Computed values

1. triclinic O₅PSnV (P1̄): r2SCAN+U enthalpy of formation -2.30 eV per atom
2. HfTaOs2 (Fm-3m): PBE enthalpy of formation -0.42 eV per atom